We ran PBEsol on PdPt4Ni3 in I4/mmm and found that its mean density of states in a window of roughly ±0.2 eV centred on E_F is 1.527 states/eV per atom, its electron spin polarization in an energy window around E_F is -31.74 %, its Hill shear modulus is 94.99 GPa, its modulus of elasticity (Hill average) is 252.4 GPa, its stiffness matrix element C11 is 345.4 GPa and its stiffness matrix element C12 is 216.8 GPa.

When Li3BiSe4 in I4/mmm is calculated with MS2, the mean density of states in a window of roughly ±0.2 eV centred on E_F is 0.799 states/eV per atom.

We ran LAK on Ag2PdSn in P21/m and found that its mean density of states in a window of roughly ±0.2 eV centred on E_F is 0.318 states/eV per atom.

We ran HISS on WIrNi2Ge2 in P4mm and found that its mean density of states in a window of roughly ±0.2 eV centred on E_F is 0.424 states/eV per atom.

When Ca2Au5Al2 in P4/mmm is calculated with PBEsol+D3(BJ) (remark: doubtful), the mean density of states in a window of roughly ±0.2 eV centred on E_F is 0.434 states/eV per atom.

When TiNiCu4Al2 in Pmmm ((010) biaxial strain, ε = +2%) is calculated with PBEsol, the mean density of states in a window of roughly ±0.2 eV centred on E_F is 0.593 states/eV per atom, the E_strain is 6.590 meV atom⁻¹ and the average in-plane stress (σ_xx + σ_yy)/2 (tensile > 0) is 4.166 GPa.

We ran vdW-DF-cx on La3Pt2Ge2 in Immm (in the unit cell of La3Ni2Ge2) and found that its mean density of states in a window of roughly ±0.2 eV centred on E_F is 0.679 states/eV per atom.

When Nb3GeN in Cmcm (in the unit cell of V3GeN) is calculated with r2SCAN, the mean density of states in a window of roughly ±0.2 eV centred on E_F is 0.325 states/eV per atom.

We ran PBEsol on Ta8Zn in I4/mmm and found that its mean density of states in a window of roughly ±0.2 eV centred on E_F is 0.948 states/eV per atom.

When AgAuIn8 in C222 is calculated with LDA (remark: doubtful), the mean density of states in a window of roughly ±0.2 eV centred on E_F is 0.398 states/eV per atom.

We ran r2SCAN on RuNb3 in P21/m (in the unit cell of RuMo3) and found that its mean density of states in a window of roughly ±0.2 eV centred on E_F is 1.042 states/eV per atom.

When Au3Mg in I4/mmm is calculated with r2SCAN, the mean density of states in a window of roughly ±0.2 eV centred on E_F is 0.282 states/eV per atom and the Fermi velocity averaged over the Fermi surface is 12.34 10⁵ m/s.

When Nb2Cr2CN2 in Imm2 is calculated with HSE06, the mean density of states in a window of roughly ±0.2 eV centred on E_F is 0.230 states/eV per atom, the electron spin polarization in an energy window around E_F is -36.80 % and the maximum spin magnetic moment on a single atom is 2.599 μB.

When InAs in Fm-3m (on the lattice of InSb) is calculated with r2SCAN, the mean density of states in a window of roughly ±0.2 eV centred on E_F is 0.731 states/eV per atom and the Fermi velocity averaged over the Fermi surface is 6.960 10⁵ m/s.

When Nb3CN2 in Immm (shear strain of +1.5% between the [010] and [001] directions) is calculated with PBEsol, the mean density of states in a window of roughly ±0.2 eV centred on E_F is 0.423 states/eV per atom, the E_strain is 0.991 meV atom⁻¹ and the shear stress is 1.869 GPa.

We ran r2SCAN on orthorhombic perovskite SrMoO3 in Imma (uniaxially strained by +1.5% along [001]) (remark: doubtful) and found that its mean density of states in a window of roughly ±0.2 eV centred on E_F is 0.408 states/eV per atom.

We ran HSE06 on Au7Li in I4/mmm (in the unit cell of Au7Cu) (remark: doubtful) and found that its mean density of states in a window of roughly ±0.2 eV centred on E_F is 0.240 states/eV per atom.

We ran LAK on Mg4Pt2GaPb in P-6m2 (in the unit cell of Mg4Pt2GaGe) and found that its mean density of states in a window of roughly ±0.2 eV centred on E_F is 0.141 states/eV per atom.

We ran PBEsol on FeNi5 in P4/mmm and found that its mean density of states in a window of roughly ±0.2 eV centred on E_F is 1.271 states/eV per atom, its electron spin polarization in an energy window around E_F is -70.72 %, its Hill shear modulus is 106.0 GPa, its modulus of elasticity (Hill average) is 274.4 GPa, its stiffness matrix element C11 is 401.4 GPa and its stiffness matrix element C12 is 83.17 GPa.

We ran r2SCAN on AuNi5 in C2/m (at p = 16 GPa) and found that its mean density of states in a window of roughly ±0.2 eV centred on E_F is 1.237 states/eV per atom, its electron spin polarization in an energy window around E_F is -76.60 % and its maximum spin magnetic moment on a single atom is 0.743 μB.

We ran HISS on Y2RePt3Si4 in P-4m2 ((001) biaxial strain, ε = +3%) and found that its mean density of states in a window of roughly ±0.2 eV centred on E_F is 0.280 states/eV per atom, its E_strain is 26.07 meV atom⁻¹ and its average in-plane stress (σ_xx + σ_yy)/2 (tensile > 0) is 8.116 GPa.

We ran OFR2 on CrTi2MoN4 in R3m and found that its mean density of states in a window of roughly ±0.2 eV centred on E_F is 0.452 states/eV per atom, its electron spin polarization in an energy window around E_F is 7.69 % and its maximum spin magnetic moment on a single atom is 2.440 μB.

When Y2CrRu2 in Immm is calculated with HSE12 (remark: doubtful: it relaxed to a cell whose proportions differ from the given one's by over 8%), the mean density of states in a window of roughly ±0.2 eV centred on E_F is 0.512 states/eV per atom.

We ran SG4 on Mo3Pt5 in Pmm2 (+1.2% uniaxial strain along [100]) and found that its mean density of states in a window of roughly ±0.2 eV centred on E_F is 0.886 states/eV per atom.